Computed values

| compound | space group | system | functional | remark | E_surf [J/m^2] |
|---|---|---|---|---|---|
| cubic CsO4Cl | F-43m | (001) surface, 16.2 Å film | MACE-MPA-0 (machine-learned potential) | - | 0.1 |
| rhombohedral potassium scandium oxide KScO2 | R-3m, #166 | (11-20) surface, 9.6 Å thick film | DFT-LDA | - | 1.3 |
| RhCo | P-6m2 | (11-20) surface, 8.0 Å film | PET-OMat-S (machine-learned potential) | - | 2.4 |
| rhombohedral C2 Pb1 Si1 | R3m, #160 | (11-20) surface, 6.8 Å thick film | PET-OMAD-S (machine-learned potential) | - | 0.4 |
| trigonal barium calcium gallium phosphide BaCaGa4P4 | P-3m1, #164 | (11-20) surface, 7.9 Å thick film | GGA-PBE | - | 0.7 |
| orthorhombic iron boride FeB | Cmcm, #63 | (001) surface, 4.4 Å thick film | PET-OMat-S (machine-learned potential) | - | 3.1 |
| monoclinic cadmium phosphide CdP4 | P21/c, #14 | (010) surface, 10.2 Å thick film | PET-OMat-S+D3(BJ) (machine-learned potential) | doubtful: the cells may differ in a second way, such as a distortion that only some of them made, so their differences needn't come from the stated change | 1.0 |
| monoclinic I1 Ni2 P1 | Cm, #8 | (010) surface, 7.4 Å thick film | DFT-LDA | doubtful: it includes the strain energy of another functional's geometry | 0.7 |